{"compound": "Pb3As4O9", "space_group": "R3m", "system": "(11-20)-oriented surface", "method": "DFT-r2SCAN", "surface formation energy [J/m2]": 0.5}
{"compound": "BiSc4O5", "space_group": "I-4m2", "system": "(101)-oriented surface", "method": "DFT-r2SCAN", "surface formation energy [J/m2]": 0.6}
{"compound": "Ni3CuSi4", "space_group": "Pm", "system": "(001) surface, no spin", "method": "DFT-r2SCAN", "surface formation energy [J/m2]": 1.7}
{"compound": "CdTeSe", "space_group": "P213", "system": "(210)-oriented surface", "method": "r2SCAN+rVV10", "surface formation energy [J/m2]": 0.4}